[PBEsol] AlIr [No. 221], using the CoAl cell parameters: compression modulus = 515 GPa
[r2SCAN] CGe3Si2 [No. 119]: compression modulus = 101 GPa
[PBEsol] ordered Hg0.5Zn0.5Te [No. 186]: compression modulus = 45 GPa
[MACE-MPA-0 (machine-learned potential)] Al2As3Ga3N2 [No. 160]: compression modulus = 85 GPa